hafnium molybdenum nitride (HfMoN2) [Pnma, no. 62]
functional: r²SCAN
lattice parameter a: 5.481 Å
b: 3.025 Å
lattice parameter c: 10.46 Å
ρ: 11.59 g cm⁻³
average distance from each atom to its closest neighbor: 2.153 Å
minimum distance between any two atoms: 2.108 Å

Al5LiS4Se4 [P-42m, no. 111]
functional: MS2
remark: doubtful: it includes the strain energy of another functional's geometry
E_form: -1.13 eV/atom